Crystal & Case & Functional & Remark & Gibbs free energy barrier at 25 °C (largest rise from the reactants or any preceding minimum) [kJ/mol] & log10 of the reaction rate per bond in 1/s from the Eyring equation at 25 °C with 1 M etchant \\
\hline
the aqueous cleavage of the Sn-O bond of SnF3-OSi(OH)3 (a cluster model of a silicate of Sn) by acid hydrolysis with H3O⁺ & 3 further explicit waters, etchant at 1 mol/L, hydrolysis & ωB97M-V/SMD//B3LYP-D4 & this method missed its lab check; the metal has fewer neighbors than in many solids, so may react far more easily than its film; the metal may hold too few waters; ωB97M-V's barriers on metals are below measured ones; forms with a further bridge, which can be much lower, were left out & 46.7 & 4.6 \\